We ran HSE06 hybrid DFT on a two-dimensional (2D) nanosheet of Sc2Se2Te [R-3m] (1 layer) and found that its computed energy gap is 1.85 eV.
We ran optB88-vdW on the (111) surface of W3Ni [Pm-3m] (11.2 Å film) and found that its electronic density of states near the Fermi level (within about 0.2 eV) is 0.953 states/eV per atom.
When a (110) slab of Li2PtSb [F-43m] (18.0 Å film) is calculated with GGA-PBEsol, the E_vac − EF is 4.06 eV.
We ran GGA-PBEsol on the (100) surface of GaBi [P4/nmm] (9.3 Å film) and found that its computed energy gap is 0.00 eV.
When Zn4Se2TeS [I-42m] is calculated with DFT-LDA, the effective mass of electrons is 0.10 m_e.
When the point defect Ba_{Sr} in strontium digermanide [P-3m1] (1 in 9) is calculated with GGA-PBE, the a-axis length is 4.185 Å, the c-axis length is 5.207 Å, the mean distance between the dopant and its 6 nearest neighbours is 3.215 Å and the ΔV/V (per-atom volumes) is 1.272 %.
When a sheet of HfSSe [P3m1] (2 layers) is calculated with r2SCAN meta-GGA (remark: doubtful), the ionisation energy is 5.95 eV.
We ran GGA-PBEsol on the (11-20) surface of Pb2SeTe [R-3m] (4.5 Å film) and found that its ionisation energy is 4.77 eV.
We ran MACE-MPA-0 (machine-learned potential) on the point defect In_{Ga}^0 (site 3 of 3) in In4Ga3AlN8 [P3m1] (48-atom cell, from the pure elements) and found that its defect formation energy is 0.86 eV.
We ran r2SCAN+rVV10 on the point defect V_{Ga}^0 (site 1 of 4) in Ga4TeSe3 [P3m1] (32-atom cell, from the pure elements) (remark: doubtful: it includes the strain energy of another functional's geometry) and found that its defect formation energy is 2.99 eV.
We ran r2SCAN+D3(BJ) on the point defect Ge_{Ga} in β-gallium(II) selenide [P63/mmc] (under -0.8% of biaxial strain in the (0001) plane, 1 in 16) (remark: doubtful: it includes the strain energy of another functional's geometry) and found that its energy of substitution is 1.96 eV.
When a (001)-oriented slab of vanadium disilicide (about 10 Å thick, with Hf for the outermost V) is calculated with RPBE, the electronic density of states near the Fermi level (within about 0.2 eV) is 0.598 states/eV per atom.
We ran GGA-PBE on Ga2NAs [Cm] and found that its electronic density of states near the Fermi level (within about 0.4 eV) is 0.142 states/eV per atom.
We ran r2SCAN meta-GGA on the point defect Bi_{i}^0 in GdPtBi [F-43m] (24-atom cell, from the pure elements) (remark: doubtful) and found that its defect formation energy is 4.09 eV.
We ran GGA-PBEsol on the point defect Au_{Mg} in MgFe2SnO6 [R3] (1 in 4) and found that its a-axis length is 5.175 Å, its c-axis length is 13.88 Å, its mean distance between the dopant and its 6 nearest neighbours is 2.228 Å and its ΔV/V (per-atom volumes) is 1.847 %.
We ran GGA-PBE on a (100) slab of C54 titanium disilicide [Fddd] (4.8 Å film) (remark: doubtful: it includes the strain energy of another functional's geometry) and found that its γ_surf is 1.99 J m⁻².